Simulation summary

PBE predicts that ZnV2O4 in I41/amd has a heat of formation of -2.15 eV per atom.